Simulation summary

Task: estimate the MS-B86bl result for a film, in (010) orientation, of TaIr2 (about 12 Å thick, with Au for the outermost Ir).
Answer: WF 4.62 eV

Q: What does HSE06 give for a neutral Ag-on-Zn antisite in MgAg3ZnGa in P21/m (36-atom cell)?
A: The mean density of states in a window of roughly ±0.4 eV centred on E_F is 0.224 states/eV per atom.

Task: estimate the HSE06 result for monoclinic ordered Cd0.75Hg0.25Se in Cm, #8.
Answer: computed band gap E_g 0.86 eV

Q: What does TM give for the Sb_Se defect in orthorhombic MgCd2S2Se in Imm2, #44 (1 in 5) (remark: doubtful)?
A: The computed maximum gap around the Fermi energy is 0.522 eV.

Q: What does PBEsol give for a (110) slab of tetragonal InSn2Te4 in I-42d, #122 (3.7 Å film)?
A: The surface energy per unit area is 0.31 J m-2.

Q: What does PBEsol give for trigonal SrInSnH in P3m1, #156?
A: The mean atomic volume is 23.7 Å³ per atom.

Q: What does PBEsol give for FeW3 in Fm-3m?
A: The Debye temperature Θ_D from the average sound velocity is 356.6 K.

Task: estimate the HSE06 result for the neutral Li_i defect in cotunnite-type MnF2 (24-atom cell, Mn-rich) (remark: not the ground state; doubtful: it includes the strain energy of another functional's geometry).
Answer: E_form 2.10 eV

Q: What does SG4 give for the (010) surface of V5Ru6Zn in Cmmm (12.6 Å film)?
A: The mean density of states in a window of roughly ±0.2 eV centred on E_F is 0.899 states/eV per atom.

Task: estimate the r²SCAN result for a neutral Cd vacancy (site 3 of 6) in Cd6S5Se in Cm (36-atom cell, from the pure elements).
Answer: E_form 4.39 eV

Task: estimate the HSE06 result for the (11-20) surface of Ni2Ag2In5Bi in P3m1 (4.5 Å film).
Answer: WF 4.03 eV

Q: What does DD-r²SCANH give for the O_F defect (next to 1 Mg and 2 Mn) in monoclinic MgMnF4 in P21/c, #14 (1 in 24)?
A: The computed maximum gap around the Fermi energy is 6.324 eV, the computed electronic gap between occupied and empty levels is 6.324 eV, the total magnetization of the cell is 1 μ_B and the largest local spin magnetic moment μ_spin is 4.500 μ_B.

Task: estimate the DD-r²SCANH result for spinel ZnGa2O4 in Fd-3m, #227.
Answer: computed maximum gap around the Fermi energy 5.633 eV and computed electronic gap between occupied and empty levels 5.633 eV

Task: estimate the MS-PBEl result for ScZn2Ge in P4/mmm.
Answer: mean density of states in a window of roughly ±0.4 eV centred on E_F 0.299 states/eV per atom

Task: estimate the HISS result for the Mg_Li defect in a sheet of Li2PdI6 (1 in 8).
Answer: total magnetization of the cell 1 μ_B

Task: estimate the PET-OMAD-S (machine-learned potential) result for CaAg4ZnGa2 in R-3m.
Answer: formation enthalpy -0.15 eV/atom

Task: estimate the r²SCAN+D3(BJ) result for the Cu_Au defect (next to 4 Ag and 8 Au) in tetragonal Au5Ag4 in I4/mmm, #139 (1 in 15).
Answer: mean density of states in a window of roughly ±0.4 eV centred on E_F 0.266 states/eV per atom

Task: estimate the PBEsol result for a (101) slab of tetragonal Ti2Ni2Al in P4/mbm, #127 (9.6 Å film).
Answer: WF 3.74 eV

Q: What does HSE06 give for the Ti_Nb defect in rhombohedral Ba2LaNbO6 in R-3, #148 (1 in 4) (remark: doubtful: it includes the strain energy of another functional's geometry)?
A: The substitution energy is 2.57 eV.

Task: estimate the HSEsol result for a (10-10) slab of trigonal MgAgCl3 in P-31m, #162 (22.7 Å film).
Answer: computed smallest valence-to-conduction band gap at the same k-point 4.441 eV

Task: estimate the HISS+SOC result for a (11-20) slab of rhombohedral Ga5N2P2Sb in R3m, #160 (7.3 Å film) (remark: doubtful: this k-mesh is coarse for a metal).
Answer: EA 4.05 eV

Task: estimate the r²SCAN result for a neutral Zr interstitial in ZrP in R3m (28-atom cell).
Answer: largest host-atom relaxation distance 0.444 Å

Q: What does PBEsol give for the neutral v_Sb defect (site 3 of 5) in triclinic In3Ga4As2Sb5 in P1, #1 (28-atom cell, from the pure elements)?
A: The E_form is 2.58 eV.

Task: estimate the vdW-DF3-opt2 result for rhombohedral BaSrZnAl in R3m, #160 (remark: doubtful: it includes the strain energy of another functional's geometry).
Answer: formation enthalpy -0.19 eV/atom